Calculations on B₂NP (P4̄m2) (at 2 gigapascals) with GFN1-xTB (tight binding) yield a cell volume per atom of 8.7 Å³/atom. Calculations on Al₅IrLa (P4/mmm) with PET-OMAD-S (machine-learned potential) (remark: without LO-TO splitting) yield a highest Γ-point phonon frequency of 369 cm⁻¹.